With diffusion Monte Carlo on cohesion (with LDA's fixed nodes, against r2SCAN+rVV10), we obtain for Sr2SeI2 in R-3m a diffusion Monte Carlo correction to the cohesive energy of -0.13 eV atom⁻¹.